Computed values

| Crystal | Space group | Case | Method | Distance from oxygen to the furthest atom in its first coordination sphere [Å] | Mean lateral strain ε$_{lat}$ [%] |
|---|---|---|---|---|---|
| Cu1 Fe1 O12 V4 | P$\bar{1}$, triclinic | uniaxial strain ε = +0.5% along [100] | LDA | 2.003 | 0.089 |